Calculated properties

When tetragonal LaYH4 [P4/mmm, #123] is calculated with r2SCAN meta-GGA, the first-step weight loss due to H2 release is 0.87 %.